DFT results

Cu2ZnO3 [I-4m2, No. 119] | r²SCAN+U | modulus of rigidity 26 GPa | Young's modulus 74 GPa
ZnGaGeCON [P3m1, No. 156] | HSE06 | formation energy per atom -0.55 eV per atom
RbLi2I2Br [Pnma] | r²SCAN+rVV10 | atomic volume 33.7 A^3/atom
B6TeO12 [R-3, No. 148], temperature: 300 | Boltzmann equation in r²SCAN | r2SCAN BTE lattice thermal conductivity at room temperature, averaged over x, y and z 4.79 W/(m·K) | lowest directional κL at room temperature (r2SCAN) 4.73 W/(m·K) | r2SCAN anisotropy ratio (max/min) of the lattice thermal conductivity κL at room temperature 1 | mean relative phonon linewidth at room temperature (r2SCAN) 1.7 % | proportion of κL due to wave-like phonon tunnelling at room temperature (Boltzmann equation, r2SCAN) 7.61 %
BaMg2Ga2N4 [Cm, No. 8] | HSE06 | calculated energy band gap 3.19 eV
wurtz-kesterite Ag2ZnSiS4(010) surface | r2SCAN | ionisation energy 6.11 eV
Ba2CuWO6 [I4/mmm, No. 139] | r²SCAN+U | formation energy per atom -2.50 eV per atom
ZrW3O8 [P3m1, No. 156] | r²SCAN+U | modulus of rigidity 111 GPa | Young's modulus 283 GPa